Calculated properties

compound & space group & case & theory & remark & result \\
\hline
YF₃(010) & - & top Y atom (originally bonded to 8 F) carrying 2 hfac (the surface has 2 F fewer), 1.66 nm² cell & r²SCAN+rVV10 & a state may be metastable & net Bader charge on the Y atom 2.42 e; total ligand charge from Bader analysis -1.59 e; Δz(Y), outward positive 0.10 Å; shortest Y–surface bond length 2.26 Å; residual coordination number of the Y atom to the surface 6 \\
interstitial H in amorphous In-Ga-Zn oxide (In:Ga:Zn = 10:1:1) & - & mean over sites, Fermi level at the conduction band minimum, against ½H2 & hybrid DFT (HSE06) & a learned potential made the glass; not checked against measurements & E_form, charge state +1 -1.26 eV; formation energy E_form at net charge -1, using only hydride-type structures at net charge -1 1.39 eV \\
HfO2 & Pca21 & Ta on Hf's site, net spin 1 μB at charge -4 and 0 μB at charge -5 & DFT (r2SCAN) & an unsure charge correction; such values missed their lab check & reorganization energy in charge state -4, from the optimized geometry of charge state -5 0.71 eV; electron–phonon coupling strength (Huang–Rhys factor) in charge state -4, from the geometry of charge state -5 22; effective harmonic phonon energy of the q = -4 potential energy curve in the -4/-5 configuration coordinate diagram 23 meV; reorganization energy in charge state -5, from the optimized geometry of charge state -4 0.66 eV; electron–phonon coupling strength (Huang–Rhys factor) in charge state -5, from the geometry of charge state -4 19; effective harmonic phonon energy of the q = -5 potential energy curve in the -4/-5 configuration coordinate diagram 24 meV \\
free-standing (0001) film of 4 cation layers cut from layered hexagonal (P63/mmc) ZnO & - & indexed on a 3.4 × 3.4 × 4.4 Å cell, bare & r²SCAN+rVV10 & this method missed its lab check & cation interlayer relaxation Δd_1,2 vs. bulk (counted from the surface inward, top and bottom averaged) -2.2 %; cation interlayer relaxation Δd_2,3 vs. bulk (counted from the surface inward, top and bottom averaged) 1.2 % \\
Ru(tmm)(CO)3 adsorbed on Ru(0001) & - & tmm: trimethylenemethane & rev-vdW-DF2 & this method missed its lab check on binding energies; some starts fell apart, so it may be short-lived & Gibbs free energy change on adsorption (harmonic) at 200 °C and 10 Pa -2.07 eV; Gibbs free energy change on adsorption (harmonic) at 300 °C and 10 Pa -1.78 eV; Gibbs free energy change on adsorption (harmonic) at 400 °C and 10 Pa -1.49 eV \\
gaseous HfCp2(OH)⁻ & - & singlet, anion of: bis(cyclopentadienyl)(hydroxo)hafnium & ωB97X-D3(BJ) & more diffuse functions might bind the anion more; the ion is at best metastable & Hf partial atomic charge (Hirshfeld) 0.30 e; least positive Hirshfeld charge on one cyclopentadienyl ligand -0.51 e; most positive Hirshfeld charge on one cyclopentadienyl ligand -0.47 e; net Hirshfeld charge of the hydroxide ligand -0.32 e \\
ferroelectric orthorhombic (Pca2_1) ZrO₂(111) sandwiched between short-circuited Ni(111) electrodes & - & 6 cation planes thick, fcc Ni strained to fit the film, abrupt single-domain model, polarization counted from cubic fluorite & PBEsol on r²SCAN+rVV10 geometries & the same calculation in r2SCAN+rVV10 missed its lab check; includes any change in the interface's bonding & change in electron barrier height on polarisation reversal (pointing away from the electrode minus towards it) -0.05 eV \\
cubic In₂O₃ & - & interstitial Co, with the pure elements as reservoirs & rev-vdW-DF2 with HSE06 band edges & a lower state may be missing; an unsure finite-size correction; not checked against measurements & defect formation energy with E_F halfway between the VBM and CBM 0.67 eV; q minimizing the formation energy E_f(q) at E_F = E_g/2 above the VBM 3 e \\
first transition state in the aqueous cleavage of the Ti-O bond of Ti(OH)3-OTi(OH)3 (a cluster model of TiO2) by two HF & - & 3 further explicit waters, etchant at 1 mol/L, its parts already together, a path on which the metal first binds the new group; at this point: Ti-F forms & ωB97M-V/SMD//B3LYP-D4 & - & Wiberg bond index of the Ti–O bond to the leaving group 0.92; q_IAO(central Ti) 1.51 e; IAO charge on the leaving O -0.74 e; forming-bond Ti–F Wiberg index 0.06 \\
wurtzite Al₀.₆₇Sc₀.₃₃N doped with 16.7% Y on the cation sites & - & stress-free, one quasi-random Al24Sc16Y8N48 cell & hybrid DFT (HSE06) & not checked against measurements & a 3.405 Å; c-axis lattice constant 5.009 Å \\
8-formula-unit perovskite BaTiO₃ cell containing 1 Ca in place of Ti and 1 vacant O site & - & lowest arrangement found, stress-free, space group P1, pseudocubic axes a ≤ b ≤ c & r²SCAN+rVV10 & not checked against measurements; a lower form of the perovskite cell exists; functionals give different space groups & lattice constant a 3.960 Å; unit cell parameter b 4.111 Å; c lattice parameter 4.147 Å; V_cell/Z 67.53 Å³; average M–X–M angle between connected octahedra 169.8 deg \\
Langmuir–Hinshelwood step Si₂H₆* + F* → SiH₃SiH₂* + HF* on the (110) surface of Mo precovered with 7.1 F per nm² & - & 1.12 nm² cell & r²SCAN+rVV10//rev-vdW-DF2 & the same calculation in rev-vdW-DF2 missed its lab check on clean surfaces' barriers; the layer rearranges into a higher form than its reference, and a lower one may exist; an adsorbed state may be short-lived; an adsorbate has partly split & reverse activation barrier from the separately adsorbed products 1.88 eV \\
amorphous InGaZnO4 & - & O atom (bonded to 3 In and 1 Zn; 3.15 Å from the defect) at interstitial H (charge -1; as a hydroxyl; nearest metals Ga at 2.4 Å, In at 2.5 Å, In at 2.7 Å, In at 2.9 Å and In at 3.1 Å) & DFT (r2SCAN) & such values missed their lab check; a learned potential made the glass; metals trap two of the electrons, and in HSE06 such forms are almost never as stable as charge +1; includes a lasting rearrangement of the glass & ¹⁷O quadrupole coupling C_Q (eQV_zz/h) -1.59 MHz; EFG asymmetry parameter η 0.55 \\
gaseous SeMe(NCO) & - & name: (isocyanato)(methyl)selenium & ωB97M-V//ωB97X-D3(BJ) & not checked against measurements; spin-contaminated & VDE of the anion 3.19 eV \\
V_O defect in the interface region of a-Al₂O₃ on a-SiO₂ & - & 4.4 Å into the amorphous Al2O3 from interface 1, at a site bonded to 3 Al & TASK & one site in one model; includes a wider rearrangement of the stack; not converged with the cell's size; a lower structure may be missing; the same calculation in HSE06 missed its lab check & effective correlation energy U_eff at charge state +1 -0.55 eV \\
V_O defect in amorphous In-Ga-Zn oxide, In/Ga/Zn = 3/1/2 & - & mean over sites & hybrid DFT (HSE06) & a learned potential made the glass; not checked against measurements; the RPA puts such levels lower in energy; leaves out sites that trap nothing, so probably too deep for the whole film; some of its traps are shallow in r2SCAN, and may ionise in a larger cell & (+2/0) charge transition level below the CBM -0.33 eV; CTL (+2/0) depth from the CBM, including any downhill hop at each charge -0.48 eV; +2/0 transition level below the conduction band, with both charges kept at one site -0.17 eV \\